A N_C⁰ center (next to 6 Ti) in Ti2HfC2N (No. 156) (54-atom cell) was studied in DFT-PBEsol, where its density of states within about 0.4 eV of the Fermi level equals 0.236 states/eV per atom.

Within PBEsol+D3(BJ), a P_Ga⁰ center (site 1 of 5) in AlGa5NP5 (No. 6) (24-atom cell, from the pure elements) (remark: doubtful: it includes the strain energy of another functional's geometry) is found to have a formation energy of 2.34 eV.

Within r2SCAN+D3(BJ), a N_S center (site 1 of 8) in NbZrHf2S8 (No. 156) (1 in 24) is found to have a lattice constant a of 3.564 Å, a lattice constant c of 23.20 Å, a mean distance from the doped site to its 3 nearest neighbours of 2.040 Å and a change in volume per atom of -1.933 %.

SnCs2Br2Cl4 (No. 139) was studied in DFT-r2SCAN, where its lattice constant a equals 7.616 Å and its lattice constant c equals 10.44 Å.